Task: estimate the r²SCAN result for W incorporated on the Ti sublattice in tetragonal TiCuAl4 (#139) (1 out of 4).
Answer: a-axis lattice constant 6.299 angstrom, cell parameter along the c axis 5.497 angstrom, ⟨dNN⟩ (dopant site, 10-fold coordination) 2.638 angstrom and volume change per atom -1.502 %

Q: What does r²SCAN give for neutral antisite Be on the Si sublattice in melilite-type Be2Y2SiO7 (48-atom simulation cell, with respect to the elemental phases)?
A: The ΔEf is 6.85 eV.

Task: estimate the GGA-PBEsol result for SrRuGa (P4/nmm).
Answer: lowest q = 0 optical phonon frequency ν_opt (minus sign if imaginary) 89.68 cm⁻¹

Task: estimate the GGA-PBEsol result for a neutral Pb vacancy in AgPbBr3 (Pm) (35-atom cell).
Answer: computed largest eigenvalue gap in the neighborhood of the Fermi level 2.440 eV and computed E_gap (HOMO-LUMO) 0.000 eV